r2SCAN ΔSCF on r2SCAN+rVV10 geometries predicts that a surface In atom (bonded to 4 O, and to I of the adsorbate; 1.1 Å below the adsorbate-free surface's top heavy atom) beside intact adsorbed SiH2I2 on pristine surface of amorphous InGaZnO4 (coverage 0.86 per nm²) (remark: its lab check passed, but had no case like this; one small patch, and a learned potential made the glass; at best metastable, as a reacted form is lower) has a ΔBE(In 3d5/2) vs. the substrate peak of -0.38 eV, an In 3d5/2 BE shift from the substrate line (initial-state part only) of -0.39 eV and a relaxation contribution to the In 3d5/2 chemical shift with respect to the substrate peak of 0.01 eV.

rev-vdW-DF2 predicts that Al(C2H5)3Cl* → Al(C2H5)3* + Cl* on Al/Sc-terminated Al3Sc(111) (remark: this method missed its lab check; the barrier may be too low, as DFT didn't follow the whole path) has an intrinsic activation energy of the surface step, from the adsorbed reactant of 0.15 eV.

r2SCAN on HSE06 geometries gives Co on Hf's site in monoclinic HfO2 (P21/c) (charge +1, spin 1, about C1 symmetry, nucleus: O with 1 Co at 1.97 Å and 2 Hf at 2.36 to 2.37 Å, 1.97 Å from the atom with the most spin) (remark: a lower, rearranged state exists; the ground state is unsure) a C_Q(¹⁷O) of -10.8 MHz and an atomic spin population (Voronoi partitioning) of 0.777 electrons.

r2SCAN+rVV10 gives free-standing wz-ZnO(10-10) (bulk space group P6_3mc, thickness of 3 cation layers) (bare) (remark: not checked against measurements) an average bond length d_avg in cation layer 1 from the surface (mean of both sides of the slab) of 1.921 Å and an average bond length d_avg in cation layer 2 from the surface (mean of both sides of the slab) of 1.967 Å.

PBE0-D3(BJ) predicts that gaseous SiCl3(OPh) has a molecular dipole moment of 1.60 D, a HOMO energy, E_HOMO of -7.30 eV, a calculated H-L gap of 6.70 eV, a zero point energy of 266.6 kJ/mol, a standard-state entropy at 298 K of 442 J/(mol K) and a harmonic vibrational frequency of the most intense IR band of 1274 cm⁻¹.

r2SCAN+rVV10 gives K adatom on a free-standing 1T-PtSe2 monolayer containing a single top-layer Se vacancy (where it lands from above) (remark: this method missed its lab check) a Δz from the sheet mid-plane (positive upward) of 2.70 Å.

B3LYP-D4/C-PCM gives the second transition state in the aqueous cleavage of the Si-C bond of Si(OSiH3)3-CH3 (a cluster model of a low-k organosilicate) by HF2⁻ (3 further explicit waters, etchant at 1 mol/L, associative path; at this point: Si-C breaks and H transfer) a Si–C(leaving group) distance of 2.077 Å and a magnitude of the unstable-mode frequency of 992 cm⁻¹.

ωB97M(2)//PBE0-D3(BJ) gives the gas-phase reaction GaMe2(OiPr) → GaMe2 + OiPr (remark: not checked against measurements) a reaction enthalpy for bond cleavage at 298 K of 412.7 kJ/mol.

PBE0-D3(BJ) predicts that the gas-phase reaction Ge(NEtMe)4 + NH3 → Ge(NH2)(NEtMe)3 + HNEtMe (remark: not checked against measurements) has a 298 K reaction enthalpy of 7.7 kJ/mol and a ΔS_rxn at 298 K and 1 bar of 57 J/(mol K).

a collision-limit estimate on CCSD(T)//PBE0-D3(BJ) with Lindemann falloff predicts that the gas-phase reaction Ru(Me-amd)2(CO)2 → Ru(Me-amd)(CO)2 + Me-amd (Me-amd: N,N'-dimethylacetamidinate) (remark: not checked against measurements; the program warned about an electronic state) has a decadic logarithm of the maximum rate coefficient in s⁻¹ at 300 °C in 100 Pa of N2 of -9.1.

HSE06 on r2SCAN geometries predicts that a Zn atom (bonded to 4 O; 3.89 Å from the defect) at an O vacancy holding two H (charge +2; as one H on metal and a hydroxyl; the missing O was bonded to 3 In; nearest metals In at 2.1 Å, In at 2.2 Å, In at 2.9 Å, Zn at 3.5 Å and In at 3.6 Å) in amorphous InZnO_x (In/Zn = 1/5) (remark: such values missed their lab check; a learned potential made the glass) has a ⁶⁷Zn quadrupole coupling constant (C_Q) of 23.3 MHz.

HSE predicts that Y_Sn in rutile SnO2 (P42/mnm, tetragonal) (remark: a lower state may be missing; the host's gap may be too narrow; not checked against measurements) has a charge-state transition level (0/-) referenced to the VBM of 0.52 eV and a charge-state transition level (0/-) under the CBM of 2.34 eV.

harmonic transition-state theory on RPBE//rev-vdW-DF2 predicts that the reaction C2H6* → 2 CH3* on Si-terminated TiSi(210) (axes b < c < a) has a log10 of the site-normalized backward rate constant in s⁻¹ at unit coverages, 300 °C of -3.2 and a log10 γ at 300 °C, γ = reaction probability per gas-surface collision of -28.3.

RPBE + transition-state theory with r2SCAN vibrations gives Al3Lu (Pm-3m) (stoichiometric crystal) (remark: the same calculation in r2SCAN missed its lab check on diffusion in compounds; a lower path may exist) an Arrhenius activation energy of the mass-transport diffusion coefficient of complete formula units (not a tracer coefficient) at 300 °C of 3.71 eV, a common logarithm of the net-transport formula-unit diffusivity (not a tracer diffusivity) in cm²/s at 100 °C of -46.5, a common logarithm of the net-transport formula-unit diffusivity (not a tracer diffusivity) in cm²/s at 300 °C of -29.0 and a common logarithm of the net-transport formula-unit diffusivity (not a tracer diffusivity) in cm²/s at 400 °C of -24.2.

binary-encounter-Bethe (BEB) theory on Hartree-Fock orbitals with an ωB97M-V threshold predicts that gaseous GaH2(NiPr2) (name: (diisopropylamido)dihydridogallium) (remark: not checked against measurements) has a total ionisation cross section σ_ion for 8 eV electrons of 0.00988 Å², a total ionisation cross section σ_ion for 10 eV electrons of 0.381 Å², a total ionisation cross section σ_ion for 12 eV electrons of 0.839 Å², a total ionisation cross section σ_ion for 15 eV electrons of 2.54 Å², a total ionisation cross section σ_ion for 20 eV electrons of 7.25 Å² and a total ionisation cross section σ_ion for 30 eV electrons of 14.3 Å².

transition-state theory on r2SCAN+rVV10 gives the etch step (*N)2(*NH)SiF + CH2F2(g) → (*N)2SiF2 + *NH(CH2F) (CH2F2 breaking the Si-N back bond (to *NH)) on β-Si3N4(0001) with 6.0 NH2 and 6.0 NH per nm² (1.50 nm² cell) (remark: this method missed its lab check on barriers) a base-10 logarithm of the forward rate per unoccupied site in s⁻¹, from the gas at 1 Torr, 25 °C of -60.0, a base-10 logarithm of the forward rate per unoccupied site in s⁻¹, from the gas at 1 Torr, 250 °C of -34.0, a base-10 logarithm of the forward rate per unoccupied site in s⁻¹, from the gas at 1 Torr, 600 °C of -20.0, a log10 of the unimolecular rate constant in s⁻¹ at 25 °C, adsorbed state to transition state of -54.0, a log10 of the unimolecular rate constant in s⁻¹ at 250 °C, adsorbed state to transition state of -26.5 and a log10 of the unimolecular rate constant in s⁻¹ at 600 °C, adsorbed state to transition state of -11.8.

rev-vdW-DF2//r2SCAN+rVV10 gives the reaction O-H* + AsH3 → O-AsH2* + H2 on amorphous Al2O3 surface bearing 7.2 OH groups per nm² (1.11 nm² cell) (remark: r2SCAN+rVV10 missed its lab check on barriers; a lower path may exist; one patch of a glass that a learned potential made; the slab has a lower form) an E_a from the adsorbed state of 1.82 eV and a transition-state energy relative to the separated reactants of 1.47 eV.

RPBE on rescaled PBEsol geometries predicts that the open ledge with line direction [11-2] on the (111)-oriented surface of Al (Fm-3m, cubic) (unreconstructed, one layer high, from the vicinal (465) surface with terraces 14.2 Å wide) (remark: such dipoles came out smaller than the few measured ones) has a step dipole moment per repeat unit (positive when it reduces the work function) of -0.122 D.

r2SCAN-D4//ωB97X-D3(BJ) gives the gas-phase dissociative ionization e⁻ + SnH3Me → SnH3⁺ + CH3 + 2 e⁻ (remark: not checked against measurements) a thermochemical threshold at 0 K of 10.40 eV.

r²SCAN predicts that a Zn atom (neighbours O at 2.00, 2.13, 2.14 and 2.24 Å; nearest metal Zn at 2.81 Å; 1.55 Å from the defect) with the most spin in its sphere at an O vacancy (charge +1; the missing O was bonded to 1 Ga and 3 Zn; nearest metals Zn at 1.6 Å, Zn at 1.7 Å, Zn at 2.4 Å, Ga at 3.1 Å and Ga at 3.3 Å) in amorphous GaZnO_x (Ga/Zn = 1/1) (remark: not checked against measurements; a learned potential made the glass; the isotropic part lacks core polarization; this form is never the stable one in HSE06) has an isotropic HFCC of ⁶⁷Zn of 330 MHz, a smallest-magnitude ⁶⁷Zn A-tensor principal component of 319 MHz, an intermediate-magnitude principal value of the ⁶⁷Zn hyperfine tensor of 320 MHz and a ⁶⁷Zn hyperfine coupling A_zz (largest-magnitude principal value) of 350 MHz.

r2SCAN ΔSCF on HSE06 geometries gives a Si atom (bonded to 1 H at 1.50 Å, 2 O at 1.63 to 1.64 Å and 1 Ge at 2.43 Å; bonded to the added H; 0.4 Å into the amorphous SiO2 from the Si0.75Ge0.25/SiO2 interface at the channel's upper face) at interstitial H (charge -1; 1.4 Å into the amorphous SiO2 from the Si0.75Ge0.25/SiO2 interface at the channel's upper face) in a stack of HfO2/SiO2 on s-Si0.75Ge0.25(001) (pseudomorphic to Si) (remark: atoms' shifts narrowly missed their lab check; one small model of the interface; the alloy is an ordered stand-in; the frozen core made Si's shifts 12% too large in test molecules; includes this model's interface dipole) a Si 2p XPS peak shift towards higher binding energy from the mean peak position inside defect-free Si0.75Ge0.25 of 1.69 eV.

r2SCAN+rVV10 predicts that an O vacancy near the interface of amorphous HfO2 on monolayer WSe2 (1.5 Å into the amorphous HfO2 from interface 2, at a site bonded to 3 Hf) (remark: one site in one model; a nearby site is lower; a lower state of another sort isn't counted; a lower structure may be missing; the same calculation in HSE06 missed its lab check) has an effective correlation energy U for defect charge q = +1 of 0.15 eV.

ωB97M-V/SMD//B3LYP-D4 gives the aqueous Ge–Si oxidation reaction between H2O2 and the GeH3–SiH3 molecular cluster model of SiGe (3 further explicit waters, etchant at 1 mol/L, multistep oxidation) (remark: this method missed its lab check) a relative electronic energy of the pre-reactive complex (separated reactants set to zero) of -16.9 kJ/mol, an electronic energy of TS1 (Si–O bond formation and 2 H transfers) relative to the separated reactants of 57.6 kJ/mol, an electronic energy of the intermediate relative to the separated reactants (with the bond whole) of 56.1 kJ/mol, an electronic energy of the second transition state relative to the separated reactants (Ge-O forms, Ge-Si breaks, O-O breaks and H transfer) of 90.4 kJ/mol and a product complex (PC) electronic energy relative to infinitely separated reactants of -457.5 kJ/mol.

r2SCAN+rVV10 predicts that the reaction NH2(surface) + HCl(g) → Cl(surface) + NH3(g) on rearranged form of α-cristobalite SiO2(101) with NH2, after replacing 1.2 NH2 per nm² by Cl (1.63 nm² cell) (remark: not checked against measurements; the surface is metastable, as it has a lower form) has a mean reaction energy between zero coverage and this coverage of -0.31 eV and a mean energy of reaction for raising the coverage from 0.6 per nm² to this value of -0.35 eV.

HSE06 (partly with r2SCAN force constants) + T-matrix and Boltzmann transport gives La_Ge in zincblende Ge0.5Si0.5 (ordered model, charge -1, La relaxed off the site, like an interstitial beside a vacancy, no free-carrier scattering, 1e20 defects/cm³, 300 K, relaxation-time approximation) (remark: the same calculation in r2SCAN missed its lab check on dopants that give free carriers; from a small supercell, whose images affect the defect strongly; the real, disordered material conducts heat much less well; rough, as an atom is too loosely held to be harmonic) a phonon frequency at 50% cumulative lattice thermal conductivity of 1.2 THz and a MFP at the 50% point of the phonon thermal conductivity accumulation function of 150 nm.

ωB97M-V//ωB97X-D3(BJ) gives gaseous CH3CCCH2 (remark: not checked against measurements) an EA_ad of 0.65 eV.

HSE gives Ta_B in c-BAs a nearest-neighbor Ta-B distance (charge state +2) of 2.17 Å, a Δr(Ta) from the lattice site, q = +2 of 1.96 Å, a nearest-neighbor Ta-B distance (charge state +1) of 2.16 Å, a Δr(Ta) from the lattice site, q = +1 of 2.00 Å, a nearest-neighbor Ta-B distance (charge state 0) of 2.12 Å and a Δr(Ta) from the lattice site, q = 0 of 2.04 Å.

r2SCAN with semicore states gives an O atom (bonded to 3 Ga at 1.86 to 1.89 Å) in amorphous In-Ga-Zn oxide (In:Ga:Zn = 2:2:1) (defect-free, quenched sample 4) (remark: such values missed their lab check; a learned potential made the glass) a ¹⁷O quadrupolar coupling constant C_Q of 4.12 MHz.

transition-state theory on rev-vdW-DF2//r2SCAN+rVV10 gives Mo(C6H6)2 adsorbed on bare TiN(100) surface (1.16 nm² cell, gas at 10 Pa) (remark: not checked against measurements; a structure isn't fully relaxed) a log10 of the equilibrium fractional coverage by the intact molecule at 250 °C, ignoring reactions of -5.9.

r²SCAN predicts that O_i in zincblende ZnSe has a net atomic charge of O from Bader analysis, defect charge state 0 of -1.08 e and a net atomic charge of O from Bader analysis, defect charge state -2 of -1.30 e.

r²SCAN predicts that V_Ga decorated with H near the a-HfO2/a-InGa3Zn2O8 interface (3.0 Å into the amorphous InGa3Zn2O8 from interface 1) (remark: one site in one model; the defect moves or rebonds away from this site; includes a wider rearrangement of the stack; the passivant doesn't stay bonded at the defect; its depth differs with its charge; not checked against measurements) has a binding energy relative to interstitial H 4.9 Å into amorphous InGa3Zn2O8, bound positive, Fermi level at the amorphous InGa3Zn2O8 valence band edge of 0.05 eV.

DD-PBE0 predicts that interstitial N2 in a-InGaZnO with In:Ga:Zn = 2:1:1 (at a site beside a void where it rests at charge 0 as an N2 molecule, with N bonded to no metal, and N bonded to no metal, Fermi level at the conduction band minimum, against N2 gas) (remark: a learned potential made the glass; not checked against measurements; without dispersion; one site in one model) has a charged-state formation energy (q = 0) of 1.36 eV.